Calculated properties

Si2H6* → SiH3SiH2* + H* step on an Ru(10-15) slab with 2.4 Me-amd per nm² already adsorbed, 1.69 nm² cell, Me-amd: N,N'-dimethylacetamidinate
functional: rev-vdW-DF2
remark: this method missed its lab check on clean surfaces' barriers; an adsorbate has partly split; an adsorbed state may be short-lived
reverse activation barrier from the separately adsorbed products: 0.58 eV

HCOOH(ads) → HCO(ads) + OH(ads) on Cl-covered Mo(321), initial Cl coverage 7.2 atoms nm⁻², supercell area of 1.11 nm²
functional: rev-vdW-DF2
remark: this method missed its lab check on clean surfaces' barriers
reverse activation barrier from the separately adsorbed products: 1.97 eV
energy of the transition state less that on the clean surface, both relative to the gas: 0.92 eV

the reaction SiH3CH3* → SiH2CH3* + H* on Ni-terminated δ-Ni2Si(100) (axes b < a < c) precovered with 5.7 Cl per nm², 1.05 nm² cell
functional: r2SCAN+rVV10//rev-vdW-DF2
remark: the same calculation in rev-vdW-DF2 missed its lab check on clean surfaces' barriers; the layer rearranges into a higher form than its reference, and a lower one may exist; the saddle is mainly another motion than the bond's breaking
reverse activation barrier from the separately adsorbed products: 0.55 eV